{"formula": "Cu3InSn3Bi", "sg": "Pmm2", "case": "at 1.5 GPa", "xc": "SevenNet-0 (machine-learned potential)", "volume per atom [Å³ per atom]": 22.5}
{"formula": "Au2CdPbS3Te", "sg": "Cm, no. 8", "xc": "DFT (r2SCAN)", "remark": "doubtful: the cell's symmetry or starting geometry may have kept it from a lower structure", "electronic density of states near the Fermi level (within about 0.2 eV) [states/eV per atom]": 0.449}
{"formula": "Co2FeB2", "sg": "P4/mbm", "xc": "OFR2", "magnetization M [Bohr magnetons per atom]": 0.64}
{"formula": "Ag3TaSSe3", "sg": "R3m, no. 160", "xc": "DFT (r2SCAN)", "formation energy per atom [eV per atom]": -0.52}